Simulation summary

3C-SiC [F-43m, no. 216] / optB88-vdW / mixing enthalpy (reference states: C and Si, both in space group Fd-3m): -295.4 meV/atom
SiC3 [P-4m2, no. 115] / PBEsol (remark: doubtful: the cell and its end members may not have kept one structure) / mixing enthalpy (reference states: C and Si, both in space group Fd-3m): 406.0 meV/atom